DFT results

## Si3≡C• dangling bond near the SiO2/4H-SiC polar-face interfaces, model 3, 0.7 Å into the 4H-SiC from interface 2, the C face, (000-1), of 4H-SiC against SiO2, total charge 0, reaction: C• + H2 → C-H + H
HSE06 + transition-state theory with a kT/h prefactor results
remark: one path at one site in one model; this method missed its lab check
log10(kf/s⁻¹) with zero-point energy correction at 125 °C: 10.8
log10(kf/s⁻¹) with zero-point energy correction at 400 °C: 11.9

## SiO2 on Si0.5Ge0.5(001) pseudomorphic to Si, Si dangling bond (backed by two Si and one Ge, a centre of the Pb family) near the interface, 0.9 Å into the Si0.5Ge0.5 from interface 1, total charge 0, reaction: Si-H + H2O → Si-OH + H2
RPBE + transition-state theory with a kT/h prefactor results
remark: one path at one site in one model; the reactants have a lower arrangement; not checked against measurements
log10(kf/s⁻¹) with zero-point energy correction at 125 °C: -0.7
log10(kf/s⁻¹) with zero-point energy correction at 400 °C: 5.1

## near-interface Si dangling-bond defect backed by one Si and two O in SiO2 on Si(001) (model 2), 0.9 Å into the amorphous SiO2 from interface 1, total charge 0, reaction: Si-H + NH3 → Si-NH2 + H2
HSE06 + transition-state theory with a kT/h prefactor results
remark: one path at one site in one model; not checked against measurements
log10(kf/s⁻¹) with zero-point energy correction at 125 °C: -1.6
log10(kf/s⁻¹) with zero-point energy correction at 400 °C: 4.6
log10 of the ZPE-corrected reverse rate constant in s⁻¹ at 125 °C: 3.4
log10 of the ZPE-corrected reverse rate constant in s⁻¹ at 400 °C: 7.5

## V_O near the GeO2/Ge(001) interface, model 2, 1.5 Å into the Ge from interface 1, total charge 0, reaction: Ge-Ge + H2 → Ge-H + H-Ge
r2SCAN+rVV10 + transition-state theory with a kT/h prefactor results
remark: one path at one site in one model; not checked against measurements
log10(kf/s⁻¹) with zero-point energy correction at 125 °C: -18.1
log10(kf/s⁻¹) with zero-point energy correction at 400 °C: -5.2

## three-coordinated Si bonded to one Ge, one O and one Si near the interface of HfO2/SiO2 on Si0.5Ge0.5(001) biaxially strained to Si, 0.4 Å into the Si0.5Ge0.5 from interface 4, the lower (001) face of Si0.5Ge0.5 against SiO2, total charge 0, reaction: Si-H + H′2 → Si-H′ + HH′
r2SCAN+rVV10 + transition-state theory with a kT/h prefactor results
remark: one path at one site in one model; the same calculation in HSE06 missed its lab check
log10(kf/s⁻¹) with zero-point energy correction at 125 °C: -16.1
log10(kf/s⁻¹) with zero-point energy correction at 400 °C: -4.0

## SiO2 on Si0.75Ge0.25(110) pseudomorphic to Si, Si dangling bond (backed by three Si, a centre of the Pb family) near the interface, 0.9 Å into the Si0.75Ge0.25 from interface 1, total charge 0, reaction: Si-H + H′2 → Si-H′ + HH′
RPBE + transition-state theory with a kT/h prefactor results
remark: one path at one site in one model; the same calculation in HSE06 missed its lab check
log10(kf/s⁻¹) with zero-point energy correction at 125 °C: -19.1
log10(kf/s⁻¹) with zero-point energy correction at 400 °C: -5.8
log10 of the ZPE-corrected reverse rate constant in s⁻¹ at 125 °C: -18.3
log10 of the ZPE-corrected reverse rate constant in s⁻¹ at 400 °C: -5.3